DFT results

Within r²SCAN, Mn4 Si4 Th1 Y3 [P4mm, #99] is found to have a magnetic moment of 0.00 μB per atom.

Within r2SCAN+rVV10, octalithium silicate (Li$_{8}$SiO$_{6}$) [P6$_{3}$cm, #185] is found to have a magnetic moment of 0.00 μB per atom.

TlDyTe2 [R-3m] was studied in r²SCAN (remark: 4f moments left out), where its magnetic moment equals 0.00 μB per atom.

N4 Sc3 Ta1 [Cmmm, #65] was studied in GGA-PBEsol, where its magnetic moment equals 0.00 μB per atom.

Ni6Zn2C [P4/mmm] was studied in r²SCAN (remark: the magnetic order is undecided), where its magnetic moment equals 0.00 μB per atom.

Within r2SCAN+U, Cu3Mo2O8(OH)2 [P-1] (remark: the magnetic order is undecided) is found to have a magnetic moment of 0.18 μB per atom.

Within r²SCAN, C1 F1 Pa1 [R$\bar{3}$m, #166] is found to have a magnetic moment of 0.00 μB per atom.

Within GGA-PBEsol, BiNiTe [Pmn21] is found to have a magnetic moment of 0.00 μB per atom.

Within r²SCAN, Al2 As4 Sr3 [C2/c, #15] is found to have a magnetic moment of 0.00 μB per atom.

Ag1 Hg1 Se3 Tl1 [Cm, #8] was studied in r2SCAN+rVV10, where its magnetic moment equals 0.00 μB per atom.

Ta11 W5 [Pm, #6] was studied in r2SCAN+rVV10, where its magnetic moment equals 0.00 μB per atom.

Within r2SCAN+rVV10, O7 Ta2 Th1 [C2/m, #12] is found to have a magnetic moment of 0.00 μB per atom.

Co1 La4 Ni1 [Pmc2$_{1}$, #26] was studied in r²SCAN, where its magnetic moment equals 0.00 μB per atom.

Within r²SCAN, Sn3 Zr5 [P6$_{3}$/mcm, #193] is found to have a magnetic moment of 0.00 μB per atom.

Within r²SCAN, As4 Hg1 Mg1 Si2 [I$\bar{4}$, #82] is found to have a magnetic moment of 0.00 μB per atom.

Ge1 Pr4 Sb1 Te2 [P2/m, #10] was studied in r2SCAN+rVV10 (remark: 4f moments left out), where its magnetic moment equals 0.00 μB per atom.